Computed values

Formula & Space group & System & Theory & Remark & Result \\
\hline
AlN & - & pair made of Zn substituting for Al and H at an interstitial site ($\mathrm{Zn_{Al}}$–$\mathrm{H_{i}}$), μ$_{tot}$(q = +1) = 1 μB, μ$_{tot}$(q = 0) = 0 μB & DFT-HSE06 & such values missed their lab check & effective vibrational energy ħΩ of the charge +1 state along the +1/0 configuration coordinate 38 meV; structural relaxation energy of the q = 0 state from the atomic positions of the q = +1 state 0.59 eV; Huang–Rhys factor in charge state 0, starting from the geometry of charge state +1 10; effective vibrational energy ħΩ of the charge 0 state along the +1/0 configuration coordinate 46 meV; emission FWHM at 0 K for electron capture in charge state +1 0.49 eV \\
freestanding (011)-oriented Hf$_{0.5}$Zr$_{0.5}$O$_{2}$ thin film 8 cation layers thick, cut from the ferroelectric orthorhombic Pca2_1 phase & - & spontaneous polarization along c, Hf and Zr ordered in alternate planes, 1 × (3 O substituted by 2 N) on both faces per 37 Å² & LDA on r2SCAN+rVV10 geometries & not checked against measurements; includes the effect of the field from its faces' net charge; the bare film is only metastable & E$_{sub}$ per 2 N replacing 3 O (bare film reference, NH$_{3}$ source, H$_{2}$O by-product, negative if favorable) 4.174 eV \\
Bi4 cluster on freestanding monolayer MoS$_{2}$ with one in 16 top S atoms missing & - & non-reacted adsorption configuration & r2SCAN+rVV10 & this method missed its lab check; only one of the forms has an atom in the vacancy & heaped or upright minus flat-lying energy difference -2.06 eV \\
short-circuited CoSi$_{2}$/o-Hf$_{0.5}$Zr$_{0.5}$O$_{2}$/CoSi$_{2}$ heterostructure (polar Pca2_1 phase, Si-terminated electrodes, all layers (001)-oriented) & - & 8 cation planes thick, ordered alloy, fluorite-type CoSi2 strained to fit the film, abrupt single-domain model, polarization counted from cubic fluorite, with 1/2 O removed for each outermost cation at its top interface, polarized toward the top interface, at the interface that the polarization points away from & r2SCAN+rVV10 & not checked against measurements; the electrode is strained by up to 5.1% & O(film)–Si(electrode) contacts per unit interface area 7.6 per nm²; minimum d(O–Si) across the interface (film O, electrode Si) 1.68 angstrom; average O(film)–Si(electrode) contact distance 1.68 angstrom; Zr(film)–Si(electrode) contacts per unit interface area 11.4 per nm²; minimum d(Zr–Si) across the interface (film Zr, electrode Si) 3.14 angstrom; average Zr(film)–Si(electrode) contact distance 3.30 angstrom \\
AlCl adsorbed on Al-terminated D023-ZrAl3(110) & - & - & rev-vdW-DF2 & some starts fell apart, so it may be short-lived & adsorption zero-point energy difference, adsorbed minus free state 0.04 eV; total net Bader charge summed over the adsorbate atoms -0.19 e; ΔΦ$_{ads}$ at an area of 1.47 nm² per adsorbate 0.34 eV; top harmonic vibrational frequency of the adsorbed species 496 cm⁻¹ \\
pristine tantalum (110) substrate & - & surface Ta atom (bonded to H and 10 Ta; level with the adsorbate-free surface's top heavy atom; one of 2 alike) beside the adsorbed product of the step BH3 → BH2* + H*, adsorbed at a surface density of 0.81 × 10¹⁴ per cm² & RPBE ΔSCF on r2SCAN+rVV10 geometries & its lab check passed, but had no case like this; the product may have lower forms & Ta 4f7/2 core-level binding energy (CLBE, Fermi-level reference, aligned to one measured peak) 21.87 eV; XPS chemical shift of Ta 4f7/2 from the substrate component 0.31 eV \\
a (110) superlattice of rock-salt MgO and ZnO & - & 2 and 2 cation planes in turn, stress-free, space group Pmmn & r2SCAN+rVV10 & not checked against measurements & O-projected weight of the valence band edge 0.72; Zn-projected weight of the valence band edge 0.28; relative contribution of O orbitals to the CB edge 0.44; relative contribution of Zn orbitals to the CB edge 0.43; relative contribution of Mg orbitals to the CB edge 0.12 \\
Ga$_{2}$O$_{3}$ in the amorphous phase & - & O atom (neighbours Ga at 1.91 Å (which has 5 O), Ga at 1.96 Å (5 O), Ga at 1.99 Å (5 O); 2.78 Å from the defect) at interstitial H (charge -1; as H on metal; nearest metals Ga at 1.5 Å, Ga at 2.5 Å, Ga at 2.8 Å, Ga at 3.0 Å and Ga at 3.2 Å) & LAK ΔSCF on r2SCAN geometries & not checked against measurements; a learned potential made the glass; usually not the lowest form at this charge; includes a lasting rearrangement of the glass; without the cell's charged background, about 0.2 eV higher per unit of positive charge & O 1s BE shift vs. mean O BE of the defect-free film -0.93 eV \\
first-order saddle point on the gas-phase ligand-exchange pathway from ReCl$_{5}$ + Al(CH$_{3}$)$_{3}$ to Re(CH$_{3}$)Cl$_{4}$ + Al(CH$_{3}$)$_{2}$Cl & - & 2-step triplet route, step 2 & ωB97X-D3(BJ) & - & magnitude of the imaginary vibrational frequency 44 cm⁻¹; Hirshfeld charge of the first reactant fragment -0.04 e; N$_{α}$ − N$_{β}$ on the first reactant fragment 1.94 \\
aqueous Si-O scission with H$_{2}$F$_{3}$⁻ as the etching species (Si(OSiH$_{3}$)$_{3}$-OSiH$_{3}$ cluster for SiO$_{2}$) & - & extra explicit waters: 3, etchant: 1 M, mechanism: associative & LC-ωPBE-D3(BJ)/SMD//B3LYP-D4 & this method missed its lab check & Δ‡G at 25 °C (greatest increase from the reactants or any preceding local minimum) 62.0 kJ/mol; log10 of the Eyring rate constant per bond (s⁻¹) at 25 °C and 1 M etchant 1.9 \\
Mo$_{2}$C & Pbcn & Pt impurity, element-rich limits at μ$_{i}$ = μ$_{i}$(pure element) or where a vacancy formation energy reaches zero, other compounds neglected & RPBE on r2SCAN geometries & the same calculation in r2SCAN missed its lab check & activation energy for Mo-vacancy-mediated diffusion at equilibrium under Mo-rich conditions, referenced to the most stable site 4.72 eV; equilibrium activation energy for diffusion by the Mo vacancy mechanism, relative to its most stable site (C-rich limit) 4.44 eV \\
gaseous IrCp2 & - & name: bis(cyclopentadienyl)iridium & binary-encounter-Bethe (BEB) theory on G0W0 levels//ωB97X-D3(BJ) & not checked against measurements & total cross section for ionization by electron impact at 50 eV 33.3 Å²; total cross section for ionization by electron impact at 70 eV 34.4 Å²; total cross section for ionization by electron impact at 100 eV 32.9 Å²; total cross section for ionization by electron impact at 200 eV 25.7 Å²; total cross section for ionization by electron impact at 500 eV 14.9 Å²; total cross section for ionization by electron impact at 1000 eV 8.99 Å² \\
non-crystalline In-Zn oxide of metal composition In:Zn = 5:1 & - & O atom (bonded to 1 In and 2 Zn; 3.92 Å from the defect) at an O vacancy holding two H (charge +2; as one H on metal and a hydroxyl; the missing O was bonded to 3 In; nearest metals In at 1.9 Å, In at 2.2 Å, In at 2.7 Å, In at 3.1 Å and In at 3.3 Å) & DFT-r2SCAN & not checked against measurements; a learned potential made the glass; without the cell's charged background, about 0.2 eV higher per unit of positive charge; with the core hole its sign may differ & initial-state O 1s binding energy relative to the average for oxygen in the defect-free film -0.39 eV; initial-state oxygen 1s core-electron binding energy minus that of the same atom without the defect 0.11 eV \\
GaS & P6$_{3}$/mmc & β-GaS prototype, stretched along [0001] with all other strains free to relax & optB88-vdW & the same calculation in r2SCAN+rVV10 missed its lab check & tensile σ$_{ideal}$ (first true-stress peak) 1.37 GPa \\
OH-terminated α-cristobalite SiO$_{2}$(101) with 4.9 single Si-OH groups per nm² & - & band of the O-H stretch of OH bonded to Hf (the lower in wavenumber of 2 such; one mode per cell) at the reacting site after the step O-HfCl2(OH)* + H2O → O-HfCl(OH)2* + HCl (earlier: HfCl4 binds at O-H and loses Cl as HCl, then H2O replaces the grafted group's Cl with OH, releasing HCl), cell area 1.6 nm² & rev-vdW-DF2 & such values missed their lab check in r2SCAN+rVV10; the product may have lower forms & harmonic frequency 3687 cm⁻¹ \\
the aqueous cleavage of the Ge-Si bond of Ge(OH)3-SiH3 (a cluster model of SiGe) by acid hydrolysis with H3O⁺ & - & 3 further explicit waters, etchant at 1 mol/L, dissociative path & LC-ωPBE-D3(BJ)/SMD//B3LYP-D4 & this method missed its lab check; probably too high, as the hydronium must stay beside the bond; ωB97M-V's barriers for Ge and SiGe are far above those from measured etch rates & Δ‡G at 25 °C (greatest increase from the reactants or any preceding local minimum) 237.6 kJ/mol; log10 of the Eyring rate constant per bond (s⁻¹) at 25 °C and 1 M etchant -28.8 \\